Calculated properties

- Pt3Si contact on SiGe(110): r²SCAN with HSE06 band edges φBn 0.82 eV, φBp 0.22 eV
- TaB2 contact on Cd2SeTe(001): r²SCAN with HSE06 band edges (remark: this method failed a lab check: a barrier's change between two contacts on one III–V crystal; this method failed a lab check: a barrier's change between two nitrides or other such compounds on Si or Ge) φBn -0.15 eV, φBp 1.24 eV
- Pt3Hf/a-HfO2: DFT-r2SCAN (remark: a learned potential made the glass; this method failed a lab check: effective work function on HfO₂) EWF 4.511 eV
- Pm-3m NiAl(110) on Cc Cu2GeSe3(010): r²SCAN+rVV10 with HSE06 band edges (remark: this method failed a lab check: a barrier's change between two metals on one substrate) φBn -0.02 eV, φBp 0.50 eV
- crystalline NbWC2/a-HfSiO4: r²SCAN with HSE06 band edges (remark: a learned potential made the glass; doubtful) φBp 4.149 eV
- Cu(001)/fluorite-type CeO2(111) interface: r²SCAN+rVV10 (remark: this method failed a lab check: a work of adhesion's change between two substrates) interfacial cleavage energy 1.37 J m⁻², adhesion work (no more than twice the surface energy of the metal) 1.37 J m⁻², contact angle 109 °
- Ir(001)/Hf-terminated orthorhombic perovskite-type SrHfO3(101) interface: r²SCAN+rVV10 with HSE06 band edges φBn 3.13 eV
- Fe3Hf on amorphous Al2O3: DFT-r2SCAN (remark: a learned potential made the glass) work function Φ of the detached electrode 3.622 eV, unrelaxed interfacial separation energy per unit area 3.062 J m⁻²
- amorphous Mg0.7B0.3O0.99N0.11 on GaN: dielectric-dependent PBE0 (remark: a learned potential made the glass) calculated Eg of the dielectric 6.228 eV
- Ga0.625Al0.375N/In0.1875Al0.375Ga0.4375N heterojunction, strained to GaN (0001): HSE06 with spin–orbit coupling conduction band step from the first layer to the second layer -0.513 eV, calculated energy gap of the first layer 3.881 eV, calculated energy gap of the second layer 3.201 eV
- W0.5Mo0.5Se2/MoSSe bilayer: r²SCAN+rVV10 with HSE06 band edges (remark: this method failed a lab check: barrier for holes) valence band step from the top layer to the bottom layer -0.160 eV
- ScP contact on β-Ga2O3(100): DFT-r2SCAN interfacial energy σ -1.88 J m⁻²
- Pm-3m BaMoO3(110)/P2_1/m MoTe2(001): r²SCAN+rVV10 work of separation (WoS) 0.44 J m⁻², minimum distance across the interface d_min 2.86 angstrom, junction contact potential -1.19 eV
- PtSeTe on WSi2N4: r²SCAN+rVV10 E_bind 16.57 meV/Å², interlayer spacing 3.595 angstrom, interfacial dipole step ΔV 0.184 eV
- Te-doped NiSi(101)/Si(111) interface (Te on Si site), 1.95×10¹⁴ atoms/cm²: DFT-HSE06 (remark: an idealized interface; the same calculation in r2SCAN failed its lab check) interface segregation energy E_seg with respect to bulk Si -2.49 eV, E_seg (relative to bulk NiSi) -2.15 eV, transfer energy from bulk Si to bulk NiSi -0.34 eV, ΔφBn, doped minus clean interface -0.07 eV
- Ir(111) on MgB2(10−11) (aluminium diboride structure): r²SCAN+rVV10 interfacial separation 1.46 angstrom
- P6_3/mmc Tb(10-11)/I-4 Zr3Te(101): r²SCAN+rVV10 work of separation (WoS) 2.31 J m⁻², minimum distance across the interface d_min 2.95 angstrom, junction contact potential -0.30 eV
- P6_3/m Ti3Se4(10-10) on P-4m2 InGaAs2(100) [zincblende (110)]: r²SCAN+rVV10 with HSE06 band edges (remark: this method failed a lab check: a barrier's change between two metals on one substrate) φBn 0.28 eV, φBp 0.28 eV
- monolayer GaSe/Mg(10-10): r²SCAN+rVV10 with HSE06 band edges (remark: this method failed a lab check: a barrier's change between two contacts, against spectra) φBn 0.448 eV, φBp 2.54 eV
- I-42d AgGaTe2(101) on I-42d AgAlTe2(101), fit 2: DFT-HSE06 (remark: not checked against measurements) valence band step from the substrate to the film 0.23 eV, conduction band step from the substrate to the film -0.67 eV
- P-31m Ta2N(10-10)/P4_2/nmc Zn3P2(001): r²SCAN+rVV10 (remark: this method failed a lab check: work of separation) work of separation (WoS) 2.23 J m⁻²
- monolayer InSe/W(110): r²SCAN+rVV10 with HSE06 band edges (remark: the sheet didn't stay whole; this method failed a lab check: a barrier's change between two contacts, against spectra) φBn 1.079 eV, φBp 1.333 eV
- a-Hf0.5Mg0.5O1.29N0.14 gate dielectric on GaN: dielectric-dependent PBE0 (remark: a learned potential made the glass) calculated Eg of the dielectric 5.290 eV
- HfSSe/InSe bilayer: r²SCAN+rVV10 with HSE06 band edges (remark: this method failed a lab check: barrier for holes) valence band step from the top layer to the bottom layer -0.279 eV